Computed values

When Ag2AlBS4 [No. 82] is calculated with DD-r2SCANH with spin-orbit coupling, the E_g^dir − E_g (DD-r2SCANH) is 0.19 eV.